Calculated properties

Formula; Space group; Case; Functional; Remark; Result
zinc-blende SiGe; -; C_Si–v_Ge, ordered alloy, total magnetic moment 1 μB for q = -1 and 0 μB for q = -2; HSE06; "the same atoms are lower as another defect; from an extrapolated curve; such barriers missed their lab check, and real ones can be far lower"; classical capture barrier from the configuration-coordinate curves (hole capture at charge -2) 0.65 eV
clean α-Al2O3(0001); -; I atom (bonded to Ti) of intact adsorbed TiI4, 0.73 nm⁻² coverage; r²SCAN on r²SCAN+rVV10 geometries; "partly dissociated, with a bond stretched by over 18%; at best metastable, as a reacted form is lower; less sure, as electrons probably drifted into a level that the hole pulls down"; "Bader charge of I (with the core hole, counting its charge) 0.09 e; adsorbate's gain of Bader electrons with the core hole (which overstates the charge transfer) 0.25"
amorphous In-Zn oxide (In:Zn = 2:1); -; "O atom (bonded to 3 In; 3.00 Å from the defect) (the higher in coupling of 2 such) at an O vacancy (charge +2; the missing O was bonded to 3 In and 1 Zn; nearest metals Zn at 2.0 Å, In at 2.4 Å, In at 2.5 Å, In at 2.6 Å and In at 3.3 Å)"; LAK on r²SCAN geometries; "such values missed their lab check; a learned potential made the glass"; quadrupole coupling C_Q of ¹⁷O 3.93 MHz
interstitial N near the a-Al2O3/a-InGa3Zn2O8 interface; -; 0.7 Å into the amorphous InGa3Zn2O8 from interface 2, bonded to 1 In + 2 O at charge +3, bonded to 1 Ga + 1 O + 2 Zn at charge -1; HISS; "one site in one model; includes a wider rearrangement of the stack; not converged with the cell's size; the same calculation in HSE06 missed its lab check"; transition level above valence band of amorphous InGa3Zn2O8 (+3/+2) 2.20 eV
a regular Si-Ge bond near the interface of SiO2 on Ge(001); -; 0.2 Å into the amorphous SiO2 from interface 2, total charge +1, reaction: Si-H-Ge → Si-Ge + H on a nearby anion; HSE06; "one path at one site in one model; an end point may not be fully relaxed; the path dips below its end; the products have a lower arrangement; not checked against measurements"; reaction energy (final less initial state) 0.33 eV
intermediate in the aqueous oxidation of the Si-C bond of Si(OH)F2-CH3 (a cluster model of a low-k organosilicate) by peracetic acid; -; "3 further explicit waters, etchant at 1 mol/L, multistep oxidation; at this point: adduct"; B3LYP-D4/C-PCM; -; Si-C distance (bond to the leaving group) 1.881 Å
RhSi; Pnma; dissolved Au, rich limits set by the pure elements or spontaneous vacancies, ignoring other compounds; RPBE on r²SCAN geometries; not checked against measurements; "equilibrium activation energy of diffusion as an interstitial, from its most stable site (Rh-rich) 2.88 eV; equilibrium activation energy of diffusion as an interstitial, from its most stable site (Si-rich) 4.32 eV"
cubic IrAl(111); Pm-3m; slab thickness 15.5 Å, surface cell 1×1, ions relaxed, plane spacing d = 0.86 Å at the cut, as-cut terminations Al and Ir, Ir side, Al atom at depth 0.57 Å (outermost atom at 0); r2SCAN; r2SCAN probably overstates the clean faces' magnetism; "outward displacement from the bulk site 0.07 Å; lateral displacement from the bulk site 0.00 Å; Bader charge 1.99 e; shortest Al-Ir distance 2.508 Å"
alpha-quartz SiO2; P3221; P_Si–O_i, net magnetization 0 μB (q = +1), 1 μB (q = 0), metastable geometry for q = 0; r2SCAN; "from an extrapolated curve; such values missed their lab check"; "relaxation energy (charge +1, from the geometry of charge 0) 2.76 eV; relaxation energy (charge 0, from the geometry of charge +1) 4.68 eV"
Ge dangling bond (backed by three Ge) with added F near the interface of GeO2 on Ge(001) (model 2); -; 2.3 Å deep in Ge, measured from interface 1; HSE06; "one site in one model; shallow levels aren't counted; a lower structure may be missing"; stable charge across the gap of Ge 0.00 e
diamond(111), with one H on each top C atom, after adsorbing 18.3 O per nm²; -; reaction H2O(g) → O(surface) + H2(g), simulation cell with a 0.88 nm² cross-section parallel to the surface; HSE06//r²SCAN+rVV10; r2SCAN+rVV10 missed its lab check on metals; mean reaction energy (from zero up to this coverage) 1.25 eV
amorphous In-Ga oxide (In:Ga = 1:5); -; "O atom (bonded to 3 Ga; to 1 In and 3 Ga without the defect; 2.37 Å from the defect) at an O vacancy (charge +2; the missing O was bonded to 1 In and 2 Ga; nearest metals Ga at 1.7 Å, Ga at 2.3 Å, In at 2.5 Å, Ga at 3.0 Å and Ga at 3.2 Å)"; HSE06 on r²SCAN geometries; "such values missed their lab check; a learned potential made the glass"; quadrupole coupling C_Q of ¹⁷O 5.74 MHz
Hf0.5Zr0.5O2:Lu (Pca2₁, 6.25% cation-site substitution, 1.56% of O sites vacant for charge balance); -; ε_xx = ε_yy = 0% referred to the polar phase's (111) plane, this phase's own lowest-energy orientation, one SQS realization, Hf15Zr15Lu2O63; r²SCAN+rVV10; -; "effective coordination number of Lu 6.3; mean bond length of Lu 2.217 Å; effective coordination number of Hf 6.7; mean bond length of Hf 2.131 Å; effective coordination number of Zr 6.6; mean bond length of Zr 2.142 Å"
O-precovered Ru(0001) (0.25 ML, hcp sites, 2×2); -; F atom (bonded to C) of intact adsorbed CF, 0.99 nm⁻² coverage; PBEsol ΔSCF on r²SCAN+rVV10 geometries; "its lab check passed, but had no case like this; at best metastable, as a reacted form is lower"; core-level F 1s binding energy (from the Fermi level, calibrated to one measured line) 685.76 eV
Ir; Fm-3m, no. 225; chlorine-oxygen complex with each atom occupying its own iridium vacancy in an off-centre position, 108 sites, Cl–O distance 2.69 Å, site-to-site distance 2.72 Å, zero shared host neighbours, Cl 4-fold and O 3-fold coordinated by Ir; PBEsol on rescaled r²SCAN geometries; "the same calculation in r2SCAN missed its lab check on indium's pairs in Cu and Ag; may include binding to the vacancies beside the guests; the interaction reaches far, so further shells and periodic images may matter"; binding energy (positive if they attract) 1.740 eV
tetragonal Ru2Al3; I4/mmm; Ir_Ru defect; r2SCAN; not checked against measurements; solution energy (against bulk Ir and bulk Ru) -0.75 eV
water-solvated [Pt(C5H7O2)(OH)(H2O)] complex; -; "square planar, singlet, ligand bound by 2 carbonyl O; ligand, in any protonation state: acetylacetonate"; B3LYP-D4/C-PCM with no outer waters; a structure keeps a stray imaginary mode; "O-H bond length of the most positive H 0.974 Å; zero-point energy 396.5 kJ/mol; coordination number of Pt 4"
CoCp(CO)2 adsorbed on Co/Si-terminated CoSi(100) precovered with 2.6 N(CH3)2 per nm²; -; 1.56 nm² of surface per periodic cell; optB88-vdW//rev-vdW-DF2; "the same calculation in rev-vdW-DF2 missed its lab check on clean surfaces; an adsorbed state may be short-lived"; "adsorption energy (negative if bound) -1.91 eV; change in adsorption energy from the clean surface (positive if weaker) 0.36 eV"
product complex of the gas-phase protolysis Ta((CH3)3CN)(N(CH3)2)3 + (CH3)2NNH2 → Ta(CH3N(CH3)NH)((CH3)3CN)(N(CH3)2)2 + HN(CH3)2; -; spin singlet; PW6B95-D3(BJ)//ωB97X-D3(BJ); not checked against measurements; enthalpy at 298 K relative to the separated reactants -64.4 kJ/mol
the reaction CH3OH* → CH3* + OH* on Mo(110) precovered with 2.3 (EtCp) per nm²; -; 1.75 nm² cell; RPBE//rev-vdW-DF2; not checked against measurements; reaction energy (each species adsorbed separately) -0.93 eV
an extra Mg atom in amorphous W50Si20N30; -; relaxed from the largest voids, mean over sites; r2SCAN; "this method missed its lab check; a learned potential made the glass; the glass settled further at some sites; other atoms move most in some hops; some hops don't start from their lowest state; single hops understate the barrier to diffusion"; "barrier of the easiest single hop 1.98 eV; solution energy at the easiest hop's saddle (against bulk Mg) 1.67 eV"
CH* -> C* + H* on Al-terminated Ni2Al3(10-11); -; -; RPBE//rev-vdW-DF2; -; activation barrier from the adsorbed reactant 2.03 eV
gas-phase ion-pair formation e⁻ + SbCl2(NHtBu) → SbCl(NHtBu)⁺ + Cl⁻ + e⁻; -; -; CCSD(T)//ωB97X-D3(BJ); not checked against measurements; thermochemical threshold energy at 0 K 6.69 eV
ZrO2, o-phase, Pbca, antipolar; -; pinned to the (101) surface mesh of the polar phase at -3% biaxial strain, own lowest-energy film orientation; HSE06 on r²SCAN+rVV10 geometries; not checked against measurements; theoretical band gap 5.5 eV